Simulation summary

At the r2SCAN+rVV10 level, MoVPt2Se8 in #10 shows a ΔH_f of -0.47 eV/atom.